DFT results

## MgGeAs2 (I-42d), Al atom occupying a Ge lattice site (Al_Ge)
r²SCAN with HSE06 band edges results
ε(0/-) − Ev: 0.03 eV
Ec − ε(0/-): 1.48 eV

## SrGa2Ge2O8 (P21/c), Sb on Ge's site, site 4e at 0.44 0.7 0.06
HSE06 results
ε(+/0) − Ev: 3.70 eV
Ec − ε(+/0): 1.45 eV
ε(0/-) − Ev: 4.01 eV
Ec − ε(0/-): 1.14 eV

## Ca2BiGaO6 (P21/c), W on Bi's site
HSE06 results
remark: further charges may be stable
ε(+/0) − Ev: 2.72 eV
Ec − ε(+/0): 0.02 eV

## Cu4BaS3 (Cmcm), K atom occupying a Ba lattice site (K_Ba)
HSE06 results
remark: The perfect crystal gains by a distortion that a defect or a carrier set off in another calculation, so it is probably unstable at 0 K, and these numbers are for the undistorted form
ε(0/-) − Ev: 0.01 eV
Ec − ε(0/-): 0.87 eV